PET-OMAD-S (machine-learned potential) run on trigonal TaMoN₂ (P3̄m1) finished: ΔHf = -0.86 eV atom⁻¹
PET-OMat-S (machine-learned potential) run on Mo6SnS8 (R-3) finished: ΔHf = -0.67 eV atom⁻¹